GGA-PBEsol predicts that GePt2SiZr2 (No. 160) has a CBM effective mass of 1.13 m_e.